Calculations on Cu3AgCl4 [I-42m] (-1.6% biaxial strain in the (001) plane) with DFT-r2SCAN yield a strain energy Es of 0.679 meV/atom and a mean in-plane stress σ∥ (positive = tensile) of -0.327 GPa.

With DFT-r2SCAN, we obtain for TiMoGe2Si2 [Amm2] a mean atomic volume of 14.5 Å³ per atom.

Calculations on Cu3AuAl4 [P4/mmm] with DFT-r2SCAN yield a mean atomic volume of 13.8 Å³ per atom.

Calculations on Ni3Sn [I4/mmm] (-3% biaxial strain in the (110) plane) with SOGGA (remark: without LO-TO splitting) yield a highest optical phonon frequency at Γ of 283 cm⁻¹.